Calculated properties

formula; symmetry; system; method; remark; γ_surf [J/m^2]
Sc₂Pt₂Ga₃Al(010) surface; Cm, monoclinic; film thickness 8.4 Å; HSE; doubtful: it includes the strain energy of another functional's geometry; 1.68
LaAu(001) surface; Pnma, orthorhombic; film thickness 8.9 Å; GGA-PBEsol; -; 1.10